{"formula": "In4Se3S", "sg": "Pm", "xc": "r²SCAN+D3(BJ)", "remark": "doubtful: it includes the strain energy of another functional's geometry", "formation energy [eV per atom]": -0.7}
{"formula": "6H-CdI2", "sg": "P3m1, No. 156", "xc": "GGA-PBEsol", "remark": "doubtful: it includes the strain energy of another functional's geometry", "energy relative to the R-3m structure [meV/atom]": 0.10}